Simulation summary

Calculations on a neutral zinc vacancy (V_Zn) (next to 2 La, 1 Rh and 9 Zn) in triclinic LaRhZn₁₁ (P1̄) (26-atom host supercell) with hybrid DFT (HSE06) yield a DOS within ~0.4 eV of EF of 0.331 states/eV per atom.

With TM, we obtain for substitutional bromine on the selenium site (Br_Se) (site 3 of 3) in monoclinic Ti₅Se₈ (C2/m) (1 out of 16) a DOS within ~0.4 eV of EF of 0.730 states/eV per atom.